First-principles data

[DFT (r2SCAN)] LiMn3S6 (space group C2/m): mean Bader basin volume V_Bader of Li = 3.7 Å³, mean Bader basin volume V_Bader of Mn = 9.3 Å³, mean Bader basin volume V_Bader of S = 26.1 Å³